DFT results

Y3AlBr3 [Pm-3m, no. 221] / r2SCAN / formation enthalpy: -1.35 eV/atom
GeOF2 [C2/c, no. 15] / r2SCAN+D4 / formation enthalpy: -2.23 eV/atom